{"compound": "amorphous HfSiO4", "system": "reaction Si-O + H2S → Si-SH + H-O of one molecule with one Si-O bond, at one 1.63 Å bond picked for a low transition state, with the attacked Si bonded to 4 O, and the leaving O to 1 Si and 1 Hf at an angle of 121° to the bond", "method": "r2SCAN+rVV10", "remark": "a learned potential made the glass", "calculated HOMO–LUMO gap at Γ of the initial molecule-free cell [eV]": 4.79, "calculated Γ–Γ gap of the periodic cell at the reactant-complex geometry [eV]": 4.25, "calculated cell bandgap at the Γ point after the reaction [eV]": 4.51}
{"compound": "In-Zn-O in the amorphous phase (In:Zn at. ratio 1:3)", "system": "Zn atom (bonded to 4 O at 1.90 to 2.21 Å), defect-free, quenched sample 5", "method": "r2SCAN with semicore states", "remark": "such values missed their lab check; a learned potential made the glass", "⁶⁷Zn quadrupole coupling constant (C_Q) [MHz]": -29.4}
{"compound": "the reaction C2* → 2 C* on Si-terminated Mo5Si3(110)", "method": "harmonic transition-state theory on r2SCAN+rVV10//rev-vdW-DF2", "remark": "the same calculation in rev-vdW-DF2 missed its lab check on barriers", "log10 of the forward rate constant in s⁻¹ at 200 °C": -6.8, "log10 of the forward rate constant in s⁻¹ at 300 °C": -3.4, "log10 of the forward rate constant in s⁻¹ at 400 °C": -1.0, "log10(k_rev/s⁻¹) at 300 °C, per site at unit coverages": -3.2}
{"compound": "gas-phase protolysis Ru(CH2CHCH2)2(cod) + HI → Ru(CH2CHCH2)(cod)I + CH3CHCH2", "system": "cod: 1,5-cyclooctadiene", "method": "transition-state theory with Eckart tunneling on PBE0-D3(BJ)//ωB97X-D3(BJ)", "remark": "the same calculation in ωB97M-V missed its lab check on rates", "decadic logarithm of the reaction rate constant in cm³ per molecule per second at 100 °C in the high-pressure limit": -17.3, "decadic logarithm of the reaction rate constant in cm³ per molecule per second at 200 °C in the high-pressure limit": -16.5, "decadic logarithm of the reaction rate constant in cm³ per molecule per second at 300 °C in the high-pressure limit": -16.0, "decadic logarithm of the reaction rate constant in cm³ per molecule per second at 400 °C in the high-pressure limit": -15.6}
{"compound": "Mo on the Si site at the (112)[1-10] symmetric tilt grain boundary in C11b WSi2", "system": "one solute atom per 0.82 nm²", "method": "RPBE", "remark": "not checked against measurements", "Rice-Wang ΔW_sep per solute, most favorable free-surface site on either side of the fracture (< 0 embrittling) [eV]": 0.12}
{"compound": "amorphous InGaZnO_x (In/Ga/Zn molar ratio 2/1/2)", "system": "O atom (bonded to 3 In and 1 Zn at 2.09 to 2.34 Å), defect-free, quenched sample 5", "method": "LAK on r2SCAN geometries", "remark": "such values missed their lab check; a learned potential made the glass", "¹⁷O C_Q [MHz]": 2.45}
{"compound": "In-Ga-O in the amorphous phase (In:Ga at. ratio 1:2)", "system": "O atom (neighbours Ga at 1.86 Å (which has 4 O), Ga at 1.89 Å (5 O), In at 2.10 Å (5 O); 2.72 Å from the defect) at an O vacancy (charge 0; the missing O was bonded to 2 Ga; nearest metals Ga at 1.6 Å, Ga at 1.7 Å, Ga at 2.6 Å, In at 3.3 Å and In at 3.5 Å), 1 eV broadening, energy scale calibrated to ZnO's measured peak", "method": "r2SCAN with half a core hole", "remark": "such values missed their lab check; a learned potential made the glass", "photon energy at which the O K-edge absorption cross section first reaches 0.25 Mb [eV]": 532.46, "O K-edge absorption centroid position in the 528–548 eV window [eV]": 539.22, "energy position of peak 1 of 2 in the O K-edge X-ray absorption near-edge structure [eV]": 534.9, "O K-edge XAS peak position (peak 2 of 2) [eV]": 546.2}
{"compound": "atomic H adsorbed on Ir(111) precovered with 3.9 N per nm²", "system": "1.03 nm² cell", "method": "optB88-vdW//rev-vdW-DF2", "remark": "the same calculation in rev-vdW-DF2 missed its lab check on clean surfaces", "formation energy referenced to gas-phase H2 [eV]": -0.41, "change in adsorbate binding energy from the clean surface (positive = weakened, negative = strengthened) [eV]": 0.07}
{"compound": "one Si atom on free-standing graphene with a four-atom hole (one C and its three neighbours)", "system": "at the transition state for passing through", "method": "r2SCAN+rVV10", "remark": "bonds of the sheet break open; within the noise", "frozen-sheet harmonic wavenumber, 3rd highest guest mode, signed (negative for imaginary) [cm^-1]": -78}
{"compound": "aqueous-phase reaction of F⁻ with SiH2(SiH3)-SiH3 (Si cluster model) that breaks the Si-Si bond", "system": "6 further explicit waters, etchant at 1 mol/L, associative path", "method": "LC-ωPBE-D3(BJ)/SMD//B3LYP-D4", "remark": "this method missed its lab check; no saddle was found, so a constrained structure stands in for it", "relative Gibbs energy of TS2 (Si-Si cleavage, 25 °C, separated reactants = 0) [kJ/mol]": 106.3, "Gibbs energy of the third activated complex (Si-O bond forming) minus the summed Gibbs energies of the individual reactants at 25 °C [kJ/mol]": 116.4}
{"compound": "C-type Y2O3", "system": "Co at the Y position (CoY), on the Y site with 6 O neighbours at a mean 2.28 Å, net spin 3 μB at charge +1 and 4 μB at charge 0, in a metastable form at charge +1", "method": "hybrid DFT (HSE06)", "remark": "the same atoms are lower as another defect", "mass-weighted displacement ΔQ between charge states +1 and 0 [amu^½ Å]": 2.83, "max. atomic displacement, +1/0 [Å]": 0.34}
{"compound": "amorphous In-Ga-Zn oxide (In:Ga:Zn = 1:2:1)", "system": "O atom (bonded to 1 Ga and 2 Zn at 1.82 to 1.96 Å), defect-free, quenched sample 6", "method": "LAK on r2SCAN geometries", "remark": "such values missed their lab check; a learned potential made the glass", "¹⁷O C_Q [MHz]": 4.29}
{"compound": "InGaZnO4", "system": "recoiling O atom, layered, Ga/Zn-ordered structure, axes b < a < c, bonded to 2 Ga and 2 Zn, 182-atom cell at 0 K, kicked along [0.73 1 0.09], 38° from pointing at a bonded neighbour, on a line that passes 0.5 Å from the O atom 3.2 Å ahead, one trajectory after a recoil of 15.7 eV", "method": "r2SCAN molecular dynamics", "remark": "may be off, as a trajectory didn't conserve energy well", "instantaneous KE of the primary recoil (t = 313.27 fs) [eV]": 0.01, "instantaneous KE of the primary recoil (t = 470.76 fs) [eV]": 0.14}
{"compound": "amorphous Ga-Zn oxide (Ga:Zn = 2:1)", "system": "Ga atom (with a share of the trapped electrons; neighbours O at 1.91, 1.93 and 1.96 Å; nearest metal Zn at 2.37 Å; 2.37 Å from the defect) at an O vacancy holding one H (charge -1; as H on metal; the missing O was bonded to 2 Ga and 1 Zn; nearest metals Zn at 1.8 Å, Ga at 1.8 Å, Ga at 2.4 Å, Ga at 3.0 Å and Ga at 3.2 Å)", "method": "DFT (r2SCAN)", "remark": "such values missed their lab check; a learned potential made the glass; it may ionize in a larger cell; metals trap two of the electrons", "⁷¹Ga quadrupole coupling constant (C_Q) [MHz]": 16.4, "EFG tensor asymmetry": 0.80}
{"compound": "HfO2(001) (monoclinic, clean surface)", "system": "ordered monolayer of the thiol C6H5F9S (R-SH → RS* + H*, R = 1H,1H,2H,2H-perfluorohexyl, H* on a surface anion), 2.53 molecules per nm², 2 per cell", "method": "rev-vdW-DF2", "remark": "this kind of calculation missed its lab check; such changes were mostly too negative; the surface may rebuild to a lower form", "surface-dipole contribution to the work function change on coating (vacuum-level step, no band bending) [eV]": -0.13}
{"compound": "interstitial H in amorphous In-W oxide (In:W = 14:1)", "method": "HSE06 (relaxed in HSE06)", "remark": "a learned potential made the glass; not checked against measurements; the RPA puts such levels lower in energy; single trapped electrons weren't searched, and may be lower in hybrids", "standard deviation σ of the site-resolved (+1/-1) charge-state transition levels (hydride centers only at charge -1) [eV]": 0.17}
{"compound": "pristine GaN (10-10) facet", "system": "F atom (in F3S; bonded to S; F-S 1.67 Å) of reacted SF6 (split into F3S (on N), F (on N) and 2 × F (on Ga)), coverage 1.01 per nm²", "method": "r2SCAN on r2SCAN+rVV10 geometries", "remark": "other products may be lower", "F Bader charge (ground state) [e]": -0.63, "Bader charge on core-ionised F, counting the hole's positive charge [e]": 0.06, "Bader electron gain ΔN of the adsorbate in response to core ionization (overestimates the transferred charge)": 0.37}
{"compound": "α-Al2O3", "space_group": "R-3c", "system": "Cr on Al's site, charge -2, spin 5/2, about C3 symmetry, nucleus: O with 4 Al at 1.86 to 1.98 Å, 2.99 Å from the atom with the most spin, mean of 3 alike", "method": "r2SCAN on HSE06 geometries", "remark": "in a test radical the isotropic part was over 25% off the all-electron value", "a_iso(¹⁷O) [MHz]": -5.69, "electron–nuclear dipolar coupling constant T for ¹⁷O (A∥ = A_iso + 2T) [MHz]": -0.81}
{"compound": "AlN", "system": "Ti-C pair (TiAl–CN), charge 0, C3v symmetry, atom: the defect's C, with 1 Ti and 3 Al as neighbours", "method": "RPBE at r2SCAN's lattice", "Einstein wavenumber ν̃_E in the stiffest direction with the remaining atoms held fixed [cm^-1]": 752}
{"compound": "aqueous reaction H2O + H16GeOSi9 (SMILES [OH][Ge]12[SiH2][SiH]3[SiH2][SiH]([SiH2][SiH]([SiH2]3)[SiH2]1)[SiH2]2) → H18GeO2Si9 (SMILES [OH][Ge]1([OH])[SiH2][SiH]2[SiH2][SiH]([SiH3])[SiH2][SiH]([SiH2]2)[SiH2]1)", "system": "undissociated molecules at 1 mol/L in pure water, no explicit solvent", "method": "LC-ωPBE-D3(BJ)/SMD//B3LYP-D4", "remark": "checked against only a few measurements", "ΔG at 25 °C [kJ/mol]": 24.2}
{"compound": "clean wurtzite ZnO(10-10) surface", "system": "recoil ejection of Zn from the surface, kick 25° from the outward normal at a random open azimuth to the Zn atom, which has 3 Zn-O bonds to the surface and lies 0.34 Å below the highest atom, 1.34 nm² cell at 0 K, one trajectory after a recoil of 9.671 eV", "method": "r2SCAN molecular dynamics", "Zn rise (t = 141.49 fs) [Å]": 3.53, "Zn rise (t = 180.09 fs) [Å]": 4.01}
{"compound": "As_2O≡Ga• centre near the interface of Al2O3 on Ga-terminated GaAs(001)", "system": "0.8 Å into the GaAs from interface 1, the upper cation-terminated (001) face of GaAs against Al2O3, total charge 0, reaction: among the atoms of Ga• + HF, a step that breaks As-Ga, Al-O and F-H and forms Al-F", "method": "DFT (r2SCAN)", "remark": "one path at one site in one model; a more direct path may be much lower; the start is hardly a minimum; not checked against measurements", "forward reaction barrier [eV]": 0.00}
{"compound": "gaseous GaCl2", "system": "name: gallium dichloride", "method": "binary-encounter-Bethe (BEB) theory on G0W0 levels//ωB97X-D3(BJ)", "remark": "this method missed its lab check", "maximum of the total ionization cross section σ_ion(E) for electron collisions [Å²]": 9.76}
{"compound": "gas-phase reaction Rh[MeC(NMe)2](CO)2 + Cl → Rh(CH3NC(CH3)NCH2)(CO)2 + HCl", "system": "Me-amd: N,N'-dimethylacetamidinate", "method": "r2SCAN-D4//ωB97X-D3(BJ)", "remark": "the same calculation in ωB97M-V missed its lab check on transition metals' reaction enthalpies", "enthalpy change from reactants to products at 298 K [kJ/mol]": -89.1}